Simulation summary

* Ca₃Ag₂Zn₉ (Immm, no. 71): r2SCAN formation energy -0.26 eV atom⁻¹